AsSTm (Pnma, orthorhombic) by r²SCAN → mean phonon frequency (Tm) 106 cm-1, mean phonon frequency (As) 155 cm-1, mean phonon frequency (S) 256 cm-1